First-principles data

r²SCAN predicts that a C_i center in rhombohedral MgCu5 (R32, #155) has a volume that one added C atom takes up of 8.8 Å³ and a change of the cell's net moment with one C atom added of 0.00 μB.
r²SCAN gives interstitial C in IrO3 (R-3c) a volume that one added C atom takes up of 21.8 Å³ and a change of the cell's net moment with one C atom added of 1.41 μB.
r²SCAN gives a C_i center in cubic TaW (Fd-3m, #227) a volume that one added C atom takes up of 8.4 Å³ and a change of the cell's net moment with one C atom added of 0.00 μB.
r2SCAN+rVV10 gives a C_i center in monoclinic Ba2Zn2P3 (C2/m, #12) a volume that one added C atom takes up of 32.6 Å³ and a change of the cell's net moment with one C atom added of 0.00 μB.